Simulation summary

rev-vdW-DF2 run on low-cristobalite SiO2(101) (single-silanol coverage: 4.9 nm⁻²), band of the symmetric C-H stretch of CH3 bonded to O (one mode per cell) at the reacting site after the step O-H* + Hf(MeCp)2Me(OMe) → O-Hf(MeCp)Me(OMe)* + MeCpH, 1.6 nm² cell (remark: not checked against measurements; the product may have lower forms) finished: IR intensity per cell with the field normal to the surface = 3.8 km/mol